Computed values

transition-state theory on optB88-vdW//r2SCAN+rVV10 gives the reaction [CHO2]* + Mo(CO)6 → [CHO2]Mo(CO)5* + CO at a full inhibitor layer of HCOOH (bound by HCOOH + OH* → CHO2* + H2O; 4.1 per nm²), less one molecule per cell, on a-SiO2 (4.1 OH/nm²) (A = 1.45 nm², P = 10 Pa) (remark: not checked against measurements; one patch of a glass that a learned potential made; the slab has a lower form; with estimated vibrations) an Arrhenius activation energy for desorption of the gaseous product at 250 °C of 0.12 eV and a log10 k in s⁻¹ for the product desorption step at 250 °C of 12.4.